zinc-blende GaAs, O_As, charge 0, spin 1/2, about C3v symmetry, nucleus: As with 4 Ga at 2.45 to 2.46 Å, 6.21 Å from the atom with the most spin, mean of 3 alike
functional: DFT-HSE06
remark: this charge is never the stable one; the isotropic part lacks core polarization; in a test radical the isotropic part was over 25% off the all-electron value
arsenic-75 hyperfine tensor eigenvalue with the smallest absolute value: 46.7 MHz
⁷⁵As hyperfine principal component A2 (ordered by magnitude): 47.8 MHz
arsenic-75 hyperfine tensor eigenvalue with the largest absolute value: 63.6 MHz